compound; space group; case; functional; remark; calculated band gap [eV]; experiment
SrAl2H2(11-20); #164; 13.5 Å film; LDA; -; 0.00; -
MgLaSn; I4/mmm; -; HSE06; -; 0.00; -
ZnCu; #227; -; PBEsol; -; 0.00; ZnCu (Pm-3m): band gap 0 eV (metallic, no gap)
Pb5SnS6; P2/m; (110) surface, 3.6 Å film; PBEsol; -; 0.28; -
RuRhCoAl(11-20); #156; 6.8 Å film; LDA; -; 0.00; -
PtGe2; #58; -; r²SCAN+SOC; -; 0.00; band gap 0 eV (metallic, no gap)
SrRuPF; #129; -; r²SCAN+SOC; -; 0.00; -
Rh2NiIn3; #164; -; OFR2; -; 0.00; -
HfZr2Cu(110); #123; 11.1 Å film; HISS; -; 0.00; -
LaAu2In; P63/mmc; -; r²SCAN+D4+SOC; -; 0.00; -
K2BF6(010); #8; 10.4 Å film; HSE06; doubtful: the gap is so narrow that the bands may be crossed or inverted; 0.09; -
Y2Pt6Si; #12; -; OFR2; -; 0.00; -
CsI2F; #123; -; HISS; -; 2.83; -
Na3NbSe4(001); #217; 14.7 Å film; HSE06; -; 2.18; -
Sr4SSe3; #65; -; HSEsol; -; 3.03; -
Sc6O3N2; #12; -; LDA; -; 0.00; -